Relaxed structures from a DFT study of these cases:
- a 2-atom Re cluster on α-cristobalite SiO2(101) with 4.9 F per nm²
- a single Re adatom on α-cristobalite SiO2(101) with 4.9 F per nm²
- a 3-atom Re cluster on α-cristobalite SiO2(101) with 4.9 F per nm²
- a 4-atom Re cluster on α-cristobalite SiO2(101) with 4.9 F per nm²
- a 5-atom Re cluster on α-cristobalite SiO2(101) with 4.9 F per nm²
- a 6-atom Re cluster on α-cristobalite SiO2(101) with 4.9 F per nm²

They can include metastable forms and reference structures, such as a clean host or a free molecule. Learned potentials proposed many of the starting structures, and made any amorphous part.

A slab (F8H8O56Re3Si32, net moment 1 μB), relaxed in PBEsol with the first 40 atoms held:
107
Lattice="12.8567 0 0 -2.0524 12.6918 0 0 0 26.7" pbc="T T F"
H 7.08 2.814 2
H 3.353 5.987 2
H -0.375 9.16 2
H 8.755 12.333 2
H 1.73 0.184 2.474
H 10.859 3.357 2.474
H 7.132 6.53 2.474
H 3.405 9.703 2.474
O 5.86 1.102 3.332
O 2.133 4.275 3.332
O 11.262 7.448 3.332
O 7.535 10.621 3.332
Si 6.589 2.542 3.355
Si 2.862 5.715 3.355
Si -0.866 8.888 3.355
Si 8.264 12.061 3.355
Si 2.254 0.294 3.843
O 9.267 0.518 3.774
Si 11.383 3.467 3.843
O 5.539 3.691 3.774
Si 7.656 6.64 3.843
O 1.812 6.864 3.774
Si 3.929 9.813 3.843
O 10.941 10.037 3.774
O 0 2.816 3.898
O 9.129 5.989 3.898
O 5.402 9.162 3.898
O 1.675 12.335 3.898
Si 5.232 0.017 4.345
O 2.383 1.84 4.29
Si 1.505 3.19 4.345
O 11.512 5.013 4.29
Si 10.634 6.363 4.345
O 7.785 8.186 4.29
Si 6.907 9.536 4.345
O 4.058 11.359 4.29
O 7.806 2.578 4.414
O 4.078 5.75 4.414
O 0.351 8.923 4.414
O 9.48 12.096 4.414
Si 9.103 1.717 4.856
O 10.407 2.677 4.882
Si 5.378 4.891 4.859
O 6.686 5.851 4.881
Si 1.652 8.064 4.859
O 2.96 9.023 4.882
Si 10.779 11.235 4.859
O -0.763 12.182 4.877
O 5.266 0.646 5.843
O 1.547 3.821 5.838
O 10.69 6.994 5.842
O 6.949 10.175 5.84
O 10.591 10.61 6.35
O 8.868 1.137 6.357
O 5.191 4.316 6.364
O 1.463 7.491 6.365
Si 4.758 0.455 7.366
Si 1.027 3.595 7.363
Si 10.181 6.816 7.364
O 5.665 8.535 7.425
Si 6.438 9.948 7.353
O 0.307 2.185 7.505
O 9.33 5.445 7.452
O 1.983 11.707 7.485
O 11.13 0.684 7.633
Si 9.691 1.362 7.747
O 0.004 4.811 7.718
O 9.226 8.073 7.737
O 3.738 1.635 7.77
Si 5.829 4.501 7.849
Si -1.579 10.924 7.79
O 5.42 11.149 7.761
O 7.298 3.82 7.909
O 3.572 6.992 7.907
Si 2.1 7.668 7.85
O -0.153 10.15 7.903
O 9.752 2.934 8.126
O -1.348 12.474 8.07
O 6.001 6.065 8.247
Si 8.8 4.216 8.348
O 2.273 9.228 8.257
O 6.042 0.561 8.373
O 2.29 3.75 8.384
O 11.397 6.85 8.428
Si 5.067 7.374 8.376
O 7.665 10.033 8.405
Si 1.34 10.54 8.394
Si 12.527 1.032 8.547
Si 3.543 2.843 8.837
Si -0.16 5.968 8.828
Si 8.993 9.228 8.833
Si 5.262 12.37 8.792
O 8.686 0.609 8.893
O 4.875 3.758 8.919
O 1.136 6.929 8.916
O 10.271 10.258 8.948
F 8.839 4.618 9.876
F 5.082 7.882 9.872
F 1.321 11.007 9.903
F 3.293 2.246 10.273
F -0.394 5.346 10.258
F 8.816 8.623 10.277
F 5.111 11.877 10.288
Re 9.807 12.013 10.647
Re 10.018 0.47 10.662
Re 12.307 1.501 10.891
F 0.305 2.56 12.162

A slab (F8H8O56Re3Si32, net moment 1 μB), relaxed in rev-vdW-DF2 with the first 40 atoms held:
107
Lattice="12.8567 0 0 -2.0524 12.6918 0 0 0 26.7" pbc="T T F"
H 7.08 2.814 2
H 3.353 5.987 2
H -0.375 9.16 2
H 8.755 12.333 2
H 1.73 0.184 2.474
H 10.859 3.357 2.474
H 7.132 6.53 2.474
H 3.405 9.703 2.474
O 5.86 1.102 3.332
O 2.133 4.275 3.332
O 11.262 7.448 3.332
O 7.535 10.621 3.332
Si 6.589 2.542 3.355
Si 2.862 5.715 3.355
Si -0.866 8.888 3.355
Si 8.264 12.061 3.355
Si 2.254 0.294 3.843
O 9.267 0.518 3.774
Si 11.383 3.467 3.843
O 5.539 3.691 3.774
Si 7.656 6.64 3.843
O 1.812 6.864 3.774
Si 3.929 9.813 3.843
O 10.941 10.037 3.774
O 0 2.816 3.898
O 9.129 5.989 3.898
O 5.402 9.162 3.898
O 1.675 12.335 3.898
Si 5.232 0.017 4.345
O 2.383 1.84 4.29
Si 1.505 3.19 4.345
O 11.512 5.013 4.29
Si 10.634 6.363 4.345
O 7.785 8.186 4.29
Si 6.907 9.536 4.345
O 4.058 11.359 4.29
O 7.806 2.578 4.414
O 4.078 5.75 4.414
O 0.351 8.923 4.414
O 9.48 12.096 4.414
Si 9.105 1.716 4.863
O 10.417 2.674 4.892
Si 5.378 4.888 4.866
O 6.688 5.847 4.892
Si 1.65 8.061 4.865
O 2.961 9.02 4.892
Si 10.779 11.232 4.867
O -0.768 12.195 4.891
O 5.263 0.649 5.848
O 1.534 3.825 5.845
O 10.669 6.998 5.843
O 6.93 10.172 5.845
O 8.892 1.119 6.355
O 5.164 4.287 6.359
O 1.437 7.456 6.356
O 10.569 10.63 6.359
Si 4.676 0.362 7.334
O 0.225 2.103 7.339
Si 0.965 3.555 7.339
O 9.345 5.286 7.333
Si 10.088 6.734 7.337
O 5.625 8.438 7.33
Si 6.367 9.886 7.341
O 1.876 11.611 7.307
O 3.617 1.527 7.736
O -0.1 4.709 7.742
O 9.033 7.901 7.722
O 5.298 11.042 7.75
O 10.977 0.597 7.914
Si 9.499 1.28 7.858
O 7.255 3.751 7.927
Si 5.783 4.432 7.86
O 3.525 6.918 7.926
Si 2.056 7.607 7.856
O -0.204 10.082 7.937
Si -1.675 10.764 7.864
Si 12.492 0.958 8.314
O 9.687 2.838 8.275
O 5.948 5.99 8.29
O 2.231 9.168 8.272
Si 1.309 10.496 8.34
O -1.484 12.34 8.254
O 5.865 0.395 8.44
O 2.171 3.602 8.425
Si 8.763 4.167 8.35
O 11.296 6.778 8.423
Si 5.035 7.326 8.35
O 7.569 9.943 8.426
Si 3.474 2.723 8.828
Si -0.257 5.909 8.831
Si 8.872 9.076 8.847
Si 5.142 12.247 8.828
O 8.484 0.528 8.865
O 4.792 3.657 8.882
O 1.061 6.846 8.883
O 10.194 10.006 8.888
F -0.248 1.628 9.811
F 8.799 4.745 9.825
F 5.065 7.913 9.822
F 1.368 11.09 9.808
F 3.244 2.114 10.269
F -0.468 5.292 10.271
F 8.654 8.396 10.253
F 4.966 11.654 10.291
Re 11.765 0.312 11.525
Re 7.867 11.798 11.934
Re 9.669 11.091 12.935

A slab (F8H8O56Re3Si32, net moment 1 μB), relaxed in PBEsol with the first 40 atoms held:
107
Lattice="12.8567 0 0 -2.0524 12.6918 0 0 0 26.7" pbc="T T F"
H 7.08 2.814 2
H 3.353 5.987 2
H -0.375 9.16 2
H 8.755 12.333 2
H 1.73 0.184 2.474
H 10.859 3.357 2.474
H 7.132 6.53 2.474
H 3.405 9.703 2.474
O 5.86 1.102 3.332
O 2.133 4.275 3.332
O 11.262 7.448 3.332
O 7.535 10.621 3.332
Si 6.589 2.542 3.355
Si 2.862 5.715 3.355
Si -0.866 8.888 3.355
Si 8.264 12.061 3.355
Si 2.254 0.294 3.843
O 9.267 0.518 3.774
Si 11.383 3.467 3.843
O 5.539 3.691 3.774
Si 7.656 6.64 3.843
O 1.812 6.864 3.774
Si 3.929 9.813 3.843
O 10.941 10.037 3.774
O 0 2.816 3.898
O 9.129 5.989 3.898
O 5.402 9.162 3.898
O 1.675 12.335 3.898
Si 5.232 0.017 4.345
O 2.383 1.84 4.29
Si 1.505 3.19 4.345
O 11.512 5.013 4.29
Si 10.634 6.363 4.345
O 7.785 8.186 4.29
Si 6.907 9.536 4.345
O 4.058 11.359 4.29
O 7.806 2.578 4.414
O 4.078 5.75 4.414
O 0.351 8.923 4.414
O 9.48 12.096 4.414
Si 9.107 1.718 4.859
O 10.414 2.675 4.883
Si 5.378 4.891 4.858
O 6.686 5.848 4.882
Si 1.651 8.062 4.862
O 2.958 9.022 4.882
Si 10.784 11.241 4.85
O -0.766 12.196 4.881
O 1.544 3.822 5.84
O 10.655 6.985 5.847
O 5.249 0.619 5.854
O 6.946 10.143 5.858
O 10.581 10.657 6.342
O 8.903 1.129 6.355
O 5.174 4.298 6.352
O 1.448 7.479 6.36
O 0.225 2.132 7.34
Si 0.98 3.566 7.338
O 9.346 5.273 7.345
Si 10.113 6.7 7.348
O 5.575 8.449 7.315
Si 6.355 9.868 7.343
Si 4.719 0.378 7.365
O 1.924 11.631 7.438
O -0.066 4.731 7.732
O 5.33 11.055 7.744
O 3.671 1.546 7.76
O 9.062 7.867 7.77
Si -1.667 10.84 7.837
O 10.995 0.608 7.915
Si 9.523 1.278 7.852
O 7.248 3.768 7.928
Si 5.784 4.457 7.85
O 3.514 6.921 7.941
Si 2.047 7.606 7.868
O -0.201 10.148 7.892
Si 12.498 1.016 8.349
O 9.667 2.832 8.289
O 5.953 6.016 8.265
Si 5.021 7.332 8.346
O 2.229 9.169 8.284
O -1.479 12.39 8.258
O 5.951 0.45 8.414
O 2.191 3.603 8.414
Si 8.755 4.161 8.36
O 11.312 6.745 8.425
Si 1.298 10.476 8.374
O 7.527 9.856 8.468
Si 3.497 2.75 8.833
Si 8.904 9.09 8.809
O 10.136 10.118 8.823
Si 5.186 12.255 8.826
O 8.556 0.491 8.88
O 4.798 3.703 8.883
Si -0.236 5.898 8.855
O 1.071 6.84 8.89
F 12.528 1.572 9.825
F 8.783 4.732 9.831
F 5.084 7.911 9.814
F 1.384 11.103 9.884
F 3.286 2.153 10.276
F -0.442 5.226 10.26
F 8.834 8.541 10.316
F 4.955 11.659 10.265
Re 0.273 9.803 11.433
Re 11.169 8.748 11.56
Re -0.104 7.952 12.829

A slab (F8H8O56Re3Si32, net moment 1 μB), relaxed in rev-vdW-DF2 with the first 40 atoms held:
107
Lattice="12.8567 0 0 -2.0524 12.6918 0 0 0 26.7" pbc="T T F"
H 7.08 2.814 2
H 3.353 5.987 2
H -0.375 9.16 2
H 8.755 12.333 2
H 1.73 0.184 2.474
H 10.859 3.357 2.474
H 7.132 6.53 2.474
H 3.405 9.703 2.474
O 5.86 1.102 3.332
O 2.133 4.275 3.332
O 11.262 7.448 3.332
O 7.535 10.621 3.332
Si 6.589 2.542 3.355
Si 2.862 5.715 3.355
Si -0.866 8.888 3.355
Si 8.264 12.061 3.355
Si 2.254 0.294 3.843
O 9.267 0.518 3.774
Si 11.383 3.467 3.843
O 5.539 3.691 3.774
Si 7.656 6.64 3.843
O 1.812 6.864 3.774
Si 3.929 9.813 3.843
O 10.941 10.037 3.774
O 0 2.816 3.898
O 9.129 5.989 3.898
O 5.402 9.162 3.898
O 1.675 12.335 3.898
Si 5.232 0.017 4.345
O 2.383 1.84 4.29
Si 1.505 3.19 4.345
O 11.512 5.013 4.29
Si 10.634 6.363 4.345
O 7.785 8.186 4.29
Si 6.907 9.536 4.345
O 4.058 11.359 4.29
O 7.806 2.578 4.414
O 4.078 5.75 4.414
O 0.351 8.923 4.414
O 9.48 12.096 4.414
Si 9.105 1.715 4.865
O 10.416 2.674 4.892
Si 5.377 4.888 4.865
O 6.688 5.848 4.892
Si 1.65 8.059 4.866
O 2.959 9.022 4.892
Si 10.78 11.235 4.863
O -0.765 12.193 4.892
O 5.264 0.654 5.844
O 1.539 3.823 5.844
O 10.66 6.998 5.846
O 6.936 10.167 5.848
O 8.891 1.112 6.358
O 5.165 4.286 6.357
O 1.439 7.454 6.357
O 10.565 10.639 6.355
Si 4.69 0.391 7.337
O 0.208 2.118 7.335
Si 0.953 3.565 7.336
O 9.335 5.277 7.327
Si 10.089 6.718 7.34
O 5.599 8.449 7.321
Si 6.351 9.89 7.337
O 1.891 11.634 7.335
O 3.628 1.55 7.734
O -0.101 4.735 7.716
O 9.027 7.884 7.741
O 5.296 11.06 7.734
O 10.977 0.581 7.934
Si 9.507 1.266 7.859
O 7.245 3.747 7.936
Si 5.779 4.441 7.859
O 3.52 6.914 7.941
Si 2.049 7.595 7.863
O -0.209 10.118 7.917
Si -1.685 10.802 7.858
O 2.239 9.174 8.24
O 9.675 2.828 8.276
Si 8.758 4.158 8.348
O 5.956 6.003 8.272
Si 5.032 7.329 8.348
Si 1.309 10.484 8.306
O -1.497 12.362 8.273
O 5.891 0.433 8.428
Si 12.487 0.997 8.352
O 2.158 3.609 8.427
O 11.284 6.765 8.433
O 7.543 9.927 8.44
Si 3.465 2.743 8.83
Si -0.262 5.904 8.846
Si 8.87 9.081 8.827
Si 5.146 12.252 8.829
O 8.512 0.503 8.885
O 4.778 3.687 8.886
O 1.056 6.841 8.884
O 10.161 10.052 8.87
F 12.526 1.57 9.828
F 8.797 4.74 9.822
F 5.085 7.916 9.819
F 1.415 11.141 9.807
F -0.469 5.215 10.25
F 3.255 2.116 10.265
F 8.689 8.478 10.284
F 4.92 11.639 10.269
Re 0.654 9.766 11.533
Re -1.167 8.567 11.951
Re 0.663 7.815 12.903

A slab (F8H8O56Re4Si32, net moment 2 μB), relaxed in r2SCAN+rVV10 with the first 40 atoms held:
108
Lattice="12.8567 0 0 -2.0524 12.6918 0 0 0 26.7" pbc="T T F"
H 7.08 2.814 2
H 3.353 5.987 2
H -0.375 9.16 2
H 8.755 12.333 2
H 1.73 0.184 2.474
H 10.859 3.357 2.474
H 7.132 6.53 2.474
H 3.405 9.703 2.474
O 5.86 1.102 3.332
O 2.133 4.275 3.332
O 11.262 7.448 3.332
O 7.535 10.621 3.332
Si 6.589 2.542 3.355
Si 2.862 5.715 3.355
Si -0.866 8.888 3.355
Si 8.264 12.061 3.355
Si 2.254 0.294 3.843
O 9.267 0.518 3.774
Si 11.383 3.467 3.843
O 5.539 3.691 3.774
Si 7.656 6.64 3.843
O 1.812 6.864 3.774
Si 3.929 9.813 3.843
O 10.941 10.037 3.774
O 0 2.816 3.898
O 9.129 5.989 3.898
O 5.402 9.162 3.898
O 1.675 12.335 3.898
Si 5.232 0.017 4.345
O 2.383 1.84 4.29
Si 1.505 3.19 4.345
O 11.512 5.013 4.29
Si 10.634 6.363 4.345
O 7.785 8.186 4.29
Si 6.907 9.536 4.345
O 4.058 11.359 4.29
O 7.806 2.578 4.414
O 4.078 5.75 4.414
O 0.351 8.923 4.414
O 9.48 12.096 4.414
Si 9.103 1.718 4.847
Si 5.376 4.891 4.845
Si 1.649 8.065 4.846
Si 10.781 11.238 4.849
O 10.407 2.673 4.866
O 6.679 5.847 4.866
O 2.953 9.019 4.866
O -0.774 12.195 4.864
O 5.274 0.661 5.827
O 1.523 3.811 5.838
O 10.652 6.992 5.834
O 6.93 10.163 5.835
O 8.896 1.125 6.333
O 5.168 4.295 6.328
O 1.446 7.479 6.334
O 10.605 10.644 6.336
Si 4.698 0.368 7.302
O 0.204 2.111 7.325
Si 0.957 3.541 7.327
O 9.358 5.25 7.292
Si 10.093 6.688 7.315
O 5.613 8.438 7.291
Si 6.348 9.876 7.31
O 1.916 11.614 7.252
O 3.642 1.512 7.717
O -0.075 4.707 7.738
O 9.017 7.822 7.734
O 5.305 11.031 7.725
Si 9.494 1.266 7.83
Si 5.769 4.438 7.822
Si 2.045 7.614 7.83
Si -1.673 10.803 7.844
O 10.961 0.606 7.908
O 7.238 3.777 7.895
O 3.513 6.95 7.904
O -0.189 10.171 7.933
O 5.917 5.993 8.24
O 2.209 9.174 8.241
O -1.546 12.358 8.244
Si 12.467 0.996 8.328
O 9.634 2.817 8.26
Si 8.748 4.155 8.305
Si 5.024 7.328 8.302
Si 1.335 10.514 8.271
O 5.892 0.391 8.386
O 2.175 3.564 8.388
O 11.295 6.736 8.383
O 7.555 9.899 8.384
Si 8.872 9.06 8.75
O 8.5 0.485 8.828
Si 3.48 2.714 8.788
O 4.781 3.66 8.825
Si -0.249 5.908 8.812
O 1.061 6.84 8.833
O 10.169 9.984 8.782
Si 5.148 12.235 8.792
F 1.546 11.202 9.712
F 12.505 1.581 9.785
F 8.785 4.757 9.757
F 5.088 7.916 9.759
F 3.288 2.105 10.219
F -0.45 5.291 10.239
F 8.621 8.461 10.214
F 4.935 11.639 10.225
Re 0.277 10.575 11.634
Re -0.535 8.503 11.91
Re 10.123 8.971 12.086
Re 11.012 11.037 12.223

A slab (F8H8O56Re4Si32, net moment 2 μB), relaxed in r2SCAN+rVV10 with the first 40 atoms held:
108
Lattice="12.8567 0 0 -2.0524 12.6918 0 0 0 26.7" pbc="T T F"
H 7.08 2.814 2
H 3.353 5.987 2
H -0.375 9.16 2
H 8.755 12.333 2
H 1.73 0.184 2.474
H 10.859 3.357 2.474
H 7.132 6.53 2.474
H 3.405 9.703 2.474
O 5.86 1.102 3.332
O 2.133 4.275 3.332
O 11.262 7.448 3.332
O 7.535 10.621 3.332
Si 6.589 2.542 3.355
Si 2.862 5.715 3.355
Si -0.866 8.888 3.355
Si 8.264 12.061 3.355
Si 2.254 0.294 3.843
O 9.267 0.518 3.774
Si 11.383 3.467 3.843
O 5.539 3.691 3.774
Si 7.656 6.64 3.843
O 1.812 6.864 3.774
Si 3.929 9.813 3.843
O 10.941 10.037 3.774
O 0 2.816 3.898
O 9.129 5.989 3.898
O 5.402 9.162 3.898
O 1.675 12.335 3.898
Si 5.232 0.017 4.345
O 2.383 1.84 4.29
Si 1.505 3.19 4.345
O 11.512 5.013 4.29
Si 10.634 6.363 4.345
O 7.785 8.186 4.29
Si 6.907 9.536 4.345
O 4.058 11.359 4.29
O 7.806 2.578 4.414
O 4.078 5.75 4.414
O 0.351 8.923 4.414
O 9.48 12.096 4.414
Si 5.376 4.891 4.849
Si 1.648 8.064 4.846
Si 10.778 11.237 4.848
Si 9.103 1.716 4.852
O 10.407 2.672 4.867
O 6.679 5.848 4.866
O 2.953 9.021 4.867
O -0.772 12.191 4.866
O 5.246 0.654 5.83
O 1.556 3.858 5.816
O 10.659 7.003 5.829
O 6.944 10.162 5.834
O 8.902 1.117 6.344
O 5.186 4.296 6.337
O 1.443 7.47 6.33
O 10.574 10.649 6.335
O 0.279 2.114 7.229
Si 4.682 0.392 7.315
Si 0.985 3.564 7.296
O 9.303 5.343 7.312
Si 10.088 6.755 7.319
O 5.626 8.46 7.325
Si 6.386 9.881 7.318
O 1.916 11.637 7.344
O 3.648 1.547 7.737
O -0.078 4.705 7.711
O 9.075 7.942 7.723
O 5.322 11.05 7.691
O 11.039 0.666 7.827
Si 9.577 1.324 7.808
Si 5.779 4.457 7.835
Si 2.045 7.621 7.824
Si -1.671 10.815 7.825
O 7.246 3.794 7.934
O 3.516 6.962 7.895
O -0.205 10.139 7.892
O 9.675 2.888 8.15
O 5.923 6.014 8.241
O 2.196 9.177 8.235
O -1.494 12.37 8.22
Si 12.546 1.03 8.272
Si 8.759 4.199 8.307
Si 5.022 7.341 8.317
Si 1.3 10.509 8.319
O 5.929 0.448 8.352
O 2.183 3.609 8.377
O 11.304 6.755 8.38
O 7.576 9.954 8.398
Si 5.16 12.265 8.715
O 8.566 0.492 8.816
Si 3.478 2.755 8.802
O 4.784 3.691 8.841
Si -0.248 5.902 8.784
O 1.054 6.85 8.829
Si 8.897 9.124 8.817
O 10.198 10.068 8.85
F -0.168 1.678 9.693
F 8.857 4.747 9.777
F 5.054 7.915 9.779
F 1.343 11.066 9.788
F 3.265 2.156 10.232
F -0.459 5.302 10.215
F 8.69 8.493 10.232
F 5.047 11.75 10.205
Re 9.275 0.483 10.974
Re 9.136 12.494 11.965
Re 9.809 2.333 12.147
Re 9.931 0.644 13.61

A slab (F8H8O56Re4Si32, net moment 2 μB), relaxed in r2SCAN+rVV10 with the first 40 atoms held:
108
Lattice="12.8567 0 0 -2.0524 12.6918 0 0 0 26.7" pbc="T T F"
H 7.08 2.814 2
H 3.353 5.987 2
H -0.375 9.16 2
H 8.755 12.333 2
H 1.73 0.184 2.474
H 10.859 3.357 2.474
H 7.132 6.53 2.474
H 3.405 9.703 2.474
O 5.86 1.102 3.332
O 2.133 4.275 3.332
O 11.262 7.448 3.332
O 7.535 10.621 3.332
Si 6.589 2.542 3.355
Si 2.862 5.715 3.355
Si -0.866 8.888 3.355
Si 8.264 12.061 3.355
Si 2.254 0.294 3.843
O 9.267 0.518 3.774
Si 11.383 3.467 3.843
O 5.539 3.691 3.774
Si 7.656 6.64 3.843
O 1.812 6.864 3.774
Si 3.929 9.813 3.843
O 10.941 10.037 3.774
O 0 2.816 3.898
O 9.129 5.989 3.898
O 5.402 9.162 3.898
O 1.675 12.335 3.898
Si 5.232 0.017 4.345
O 2.383 1.84 4.29
Si 1.505 3.19 4.345
O 11.512 5.013 4.29
Si 10.634 6.363 4.345
O 7.785 8.186 4.29
Si 6.907 9.536 4.345
O 4.058 11.359 4.29
O 7.806 2.578 4.414
O 4.078 5.75 4.414
O 0.351 8.923 4.414
O 9.48 12.096 4.414
Si 9.103 1.718 4.847
Si 5.376 4.891 4.845
Si 1.649 8.065 4.846
Si 10.781 11.238 4.848
O 10.407 2.673 4.866
O 6.679 5.847 4.866
O 2.953 9.02 4.866
O -0.773 12.194 4.864
O 5.274 0.659 5.827
O 1.525 3.81 5.838
O 10.649 6.993 5.834
O 6.931 10.162 5.836
O 8.898 1.126 6.333
O 5.168 4.295 6.328
O 1.444 7.479 6.333
O 10.603 10.644 6.334
O 1.922 11.601 7.244
Si 4.699 0.357 7.302
O 0.206 2.099 7.311
Si 0.958 3.53 7.325
O 9.361 5.238 7.282
Si 10.094 6.678 7.316
O 5.617 8.426 7.283
Si 6.35 9.866 7.31
O 3.64 1.496 7.721
O -0.077 4.692 7.74
O 9.017 7.806 7.746
O 5.305 11.018 7.729
Si 9.492 1.262 7.832
Si 5.768 4.433 7.823
Si 2.044 7.606 7.83
Si -1.675 10.799 7.842
O 10.96 0.603 7.908
O 7.238 3.774 7.894
O 3.514 6.947 7.9
O -0.189 10.168 7.922
O 5.913 5.985 8.247
O 2.204 9.165 8.247
O -1.548 12.352 8.246
Si 12.467 0.992 8.323
O 9.63 2.81 8.267
Si 8.748 4.151 8.303
Si 5.024 7.323 8.299
Si 1.332 10.506 8.267
O 5.893 0.378 8.386
O 2.173 3.547 8.388
O 11.298 6.722 8.38
O 7.554 9.884 8.386
O 8.5 0.475 8.825
Si 3.48 2.7 8.789
O 4.779 3.647 8.82
Si -0.247 5.895 8.812
O 1.066 6.822 8.828
Si 8.874 9.05 8.756
O 10.168 9.977 8.778
Si 5.149 12.224 8.793
F 1.548 11.209 9.705
F 12.51 1.587 9.775
F 8.787 4.764 9.75
F 5.087 7.921 9.752
F 3.29 2.096 10.221
F -0.447 5.28 10.239
F 8.629 8.464 10.225
F 4.938 11.631 10.228
Re 0.332 10.54 11.6
Re -0.497 8.468 11.848
Re 10.169 8.954 12.067
Re -1.782 11.011 12.216

A slab (F8H8O56Re4Si32, net moment 2 μB), relaxed in r2SCAN+rVV10 with the first 40 atoms held:
108
Lattice="12.8567 0 0 -2.0524 12.6918 0 0 0 26.7" pbc="T T F"
H 7.08 2.814 2
H 3.353 5.987 2
H -0.375 9.16 2
H 8.755 12.333 2
H 1.73 0.184 2.474
H 10.859 3.357 2.474
H 7.132 6.53 2.474
H 3.405 9.703 2.474
O 5.86 1.102 3.332
O 2.133 4.275 3.332
O 11.262 7.448 3.332
O 7.535 10.621 3.332
Si 6.589 2.542 3.355
Si 2.862 5.715 3.355
Si -0.866 8.888 3.355
Si 8.264 12.061 3.355
Si 2.254 0.294 3.843
O 9.267 0.518 3.774
Si 11.383 3.467 3.843
O 5.539 3.691 3.774
Si 7.656 6.64 3.843
O 1.812 6.864 3.774
Si 3.929 9.813 3.843
O 10.941 10.037 3.774
O 0 2.816 3.898
O 9.129 5.989 3.898
O 5.402 9.162 3.898
O 1.675 12.335 3.898
Si 5.232 0.017 4.345
O 2.383 1.84 4.29
Si 1.505 3.19 4.345
O 11.512 5.013 4.29
Si 10.634 6.363 4.345
O 7.785 8.186 4.29
Si 6.907 9.536 4.345
O 4.058 11.359 4.29
O 7.806 2.578 4.414
O 4.078 5.75 4.414
O 0.351 8.923 4.414
O 9.48 12.096 4.414
Si 5.375 4.892 4.847
Si 1.649 8.065 4.844
Si 10.777 11.237 4.844
Si 9.104 1.714 4.859
O 10.407 2.672 4.863
O 6.679 5.847 4.865
O 2.953 9.021 4.866
O -0.775 12.192 4.866
O 5.241 0.648 5.833
O 1.549 3.846 5.821
O 10.667 7.014 5.824
O 6.936 10.157 5.837
O 5.166 4.303 6.334
O 1.444 7.471 6.328
O 10.57 10.635 6.325
O 8.927 1.119 6.352
Si 4.629 0.372 7.298
O 0.236 2.138 7.258
Si 0.97 3.579 7.3
O 9.255 5.37 7.259
Si 10.068 6.764 7.301
O 5.613 8.438 7.305
Si 6.357 9.87 7.311
O 1.828 11.633 7.277
O 3.606 1.542 7.712
O -0.083 4.731 7.699
O 9.063 7.962 7.698
O 5.28 11.026 7.681
Si 9.55 1.348 7.846
Si 5.754 4.45 7.835
Si 2.026 7.635 7.827
Si -1.694 10.806 7.819
O 11.009 0.659 7.882
O 7.226 3.795 7.911
O 3.493 6.969 7.925
O -0.241 10.109 7.924
O 9.682 2.937 8.073
O 2.181 9.196 8.222
O -1.498 12.37 8.178
Si 12.53 1.014 8.258
Si 8.736 4.219 8.262
O 5.892 6.002 8.259
Si 5.007 7.34 8.321
Si 1.269 10.516 8.3
O 5.838 0.374 8.376
O 2.162 3.605 8.386
O 11.261 6.742 8.387
O 7.534 9.946 8.407
Si 5.101 12.232 8.716
O 8.473 0.508 8.777
Si 3.457 2.738 8.794
O 4.764 3.668 8.831
Si -0.272 5.916 8.784
O 1.014 6.885 8.826
Si 8.869 9.127 8.801
O 10.146 10.101 8.843
F -0.128 1.61 9.722
F 8.819 4.851 9.711
F 5.065 7.941 9.772
F 1.346 11.11 9.752
F 3.235 2.128 10.217
F -0.457 5.302 10.21
F 8.678 8.492 10.218
F 5.035 11.715 10.204
Re 8.966 1.034 10.89
Re 11.063 1.384 11.651
Re 8.746 3.049 11.879
Re 9.74 1.766 13.421
